At the DFT (r2SCAN) level, Cl replacing Si at the (112)[1-10] STGB in C11b WSi2 (Si-site substitution at the site of greatest compression, GB area per solute 0.82 nm²) (remark: not checked against measurements) shows a segregation energy from a substitutional site in bulk WSi2 (negative if bound) of 0.17 eV.